In-Zn-O in the amorphous phase (In:Zn at. ratio 1:1), O atom (bonded to 2 In and 2 Zn at 1.94 to 2.30 Å), pristine, quenched model 6 by HSE06 on r²SCAN geometries (remark: such values missed their lab check; a learned potential made the glass) => quadrupole coupling C_Q of ¹⁷O 1.72 MHz
interstitially incorporated N$_2$ molecule in amorphous indium-zinc oxide (In:Zn molar ratio of 5:1), mean over sites next to voids by DFT-r2SCAN (remark: a learned potential made the glass; not checked against measurements; a lower hop is often missed; one hop doesn't show how mobile it is) => lowest single-hop barrier (charge 0, N2 moves to another place) 1.77 eV
4H-CSi (space group P6$_3$mc, no. 186), Re-on-C substitution, 4H polytype, C k site, charge state +3, Re relaxed off-site, free-carrier scattering neglected, defect concentration 1×10²⁰ cm⁻³ by r²SCAN + T-matrix and Boltzmann transport (remark: this method missed its lab check on dopants that give free carriers; the defect's scattering is probably a little low) => lattice thermal conductivity at 300 K (perpendicular to c) 100 W/(m K), lattice thermal conductivity at 300 K (along c) 93.2 W/(m K)
La_i in a-SiCN:H ([H] = 21 at.%), charge state +1, averaged over the lowest-energy site in each cell by DFT-r2SCAN (remark: this method missed its lab check; the glass is a bond-switching model; the guest binds to a flaw of the glass in some cells) => distance from La to its nearest atom 2.33 Å
monoclinic HfO$_2$ (space group P2$_1$/c, no. 14), Lu–Ti complex (Lu$_{Hf}$–Ti$_{Hf}$), charge +1, spin 1, about C1 symmetry, nucleus: O with 2 Hf at 2.00 to 2.13 Å and 1 Lu at 2.14 Å, 5.24 Å from the atom with the most spin by DD-PBE0 on HSE06 geometries => isotropic ¹⁷O hyperfine coupling a -4.70 MHz, axial ¹⁷O hyperfine coupling b (A∥ = a + 2b) -4.28 MHz, quadrupole coupling eQVzz/h of ¹⁷O -1.23 MHz, net spin on the atom (in its Voronoi cell) 0.050 electrons
an extra Co atom in amorphous ZrO2, charge +3, Fermi level at mid-gap, mean over cells' lowest sites by DFT-r2SCAN (remark: not checked against measurements; a learned potential made the glass) => solution energy (against bulk Co) 0.57 eV, solution energy (against a free Co atom) -4.06 eV
Ru-Al compound RuAl (space group Pm$\bar{3}$m, no. 221), [1$\bar{1}$1] step on the (110) surface, no reconstruction, monolayer-high by DFT-PBEsol (remark: not checked against measurements; not resolved from the numerical error) => step-step repulsion coefficient A (in an energy per length of A/w² for terraces of width w) -45 meV Å
bare α-Al2O3(1-102), ordered monolayer of the sulfonic acid C10H5F17O3S (R-SO3H → RSO3* + H*, R = 1H,1H,2H,2H-perfluorodecyl, H* on a surface anion), 3.08 molecules per nm², 3 per cell by optB88-vdW on rev-vdW-DF2 geometries (remark: this kind of calculation missed its lab check; such changes were mostly too negative) => change in work function on coating (the step in the vacuum level, with no band bending) 0.61 eV
O$_4$SiZr (space group I4$_1$/amd, no. 141), Ag interstitial by r²SCAN with HSE06 band edges (remark: a lower state may be missing; the carriers may be the host's own; a further charge may be stable) => highest stable charge 3 e, lowest stable charge -1 e
TaP (space group I41md), free-standing 0.57 nm thick (001) film, 4 atomic layers, unlike faces with the top one Ta-terminated, with 9 N atoms/nm² adsorbed in an ordered layer on the top face, 300 K, current along the less conductive in-plane <100> axis by PBEsol + non-self-consistent spin-orbit coupling on rescaled r²SCAN geometries (remark: not checked against measurements) => ballistic conductance per width 5.19 G₀/nm, ballistic conductance per cross-sectional area 0.710 ×10¹⁵ S/m², ratio to the bulk's ballistic conductance per area 19.9, ratio to the bulk's conductivity (at the same constant relaxation time) 14.9
the gas-phase abstraction Al(CH3CH(CH3)O)(CH3)2 + F → Al(CH3C(CH3)O)(CH3)2 + HF by ωB97M-V//ωB97X-D3(BJ) (remark: this method missed its lab check on activation energies; the saddle lies below the separated products) => activation enthalpy at 298 K (from separated reactants, doublet path) -240.2 kJ/mol
a shorted capacitor of polar (Pca21) Hf0.5Zr0.5O2 (001) between Mo(110) electrodes, 8 cation planes thick, ordered alloy, bcc Mo strained to fit the film, abrupt single-domain model, polarization counted from cubic fluorite, with Sr in place of all the outermost cations and 1 O removed for each outermost cation at its top interface, polarized toward the top interface by RPBE on r²SCAN+rVV10 geometries (remark: not checked against measurements; the film became distorted at an interface) => out-of-plane electric field in the film (negative if it opposes the polarization) 4.0 MV/cm
single-silanol α-cristobalite SiO$_2$(101) (4.9 nm⁻²) dosed with 4.9 nm⁻² HCl, one impact of a neutral 25 eV Ar atom, normal incidence, aimed 0.1 Å from the highest Si atom, on a line passing 1.42 Å from Cl 2.3 Å above the top and 0.07 Å from H 0.8 Å above the top, slab at 0 K, depth measured below the host's highest atom, negative above it by r²SCAN molecular dynamics (remark: the total energy wasn't well conserved; one trajectory, not a mean) => kinetic energy of the projectile (at 33.9 fs) 15.77 eV, kinetic energy of the projectile (at 41.4 fs) 13.61 eV, kinetic energy of the projectile (at 87.5 fs) 9.31 eV, kinetic energy of the projectile (at 161.7 fs) 0.42 eV, kinetic energy of the projectile (at 304.7 fs) 1.13 eV, kinetic energy of the projectile (at 443.7 fs) 0.50 eV
dissociation of adsorbed SiH$_2$Cl$_2$ into adsorbed SiH$_2$Cl and adsorbed Cl on the Si-terminated (10$\bar{1}$2) surface of TaSi$_2$ precovered with 9.2 Cl per nm², slab cell with a surface area of 1.53 nm² by rev-vdW-DF2 (remark: this method missed its lab check on clean surfaces' barriers; the surface itself rearranges; the layer rearranges into a higher form than its reference, and a lower one may exist; an adsorbed state may be short-lived; the layer has a lower arrangement that the search missed; counts from the reactant's rearranged layer; the top may be too high, as its layer is in a higher form than the reactant's; may include a further rebuilding of the surface; the layer is metastable; only an estimate, as no saddle converged) => reverse activation barrier from the separately adsorbed products 1.65 eV
pristine rutile SnO$_2$(110), ligand transfer O* + NbF5 → O-NbF4* + F*, which hands F to a top Sn atom (originally bonded to 5 O), 1.29 nm² slab cell by r²SCAN+rVV10 (remark: not checked against measurements; sensitive to the slab's thickness) => adsorption energy before reaction (negative if bound) -2.58 eV
the reaction SiH2I2* → SiH2I* + I* on Si-terminated CoSi2(111) precovered with 1.8 PF3 per nm², 1.12 nm² cell by rev-vdW-DF2 (remark: this method missed its lab check on clean surfaces' barriers) => activation barrier from the adsorbed reactant 0.56 eV, reverse activation barrier from the separately adsorbed products 1.66 eV, energy of the transition state less that on the clean surface, both relative to the gas 0.09 eV